Simulation summary

tetragonal GaAl3Se4 in I-42m
functional: PW91
D(E) averaged from about 0.2 eV below to about 0.2 eV above EF: 0.087 states/eV per atom

rock-salt TiN in Fm-3m, -0.75% uniaxial strain along [111]
functional: revPBE
D(E) averaged from about 0.2 eV below to about 0.2 eV above EF: 0.407 states/eV per atom
mean Fermi velocity ⟨vF⟩: 7.230 10⁵ m/s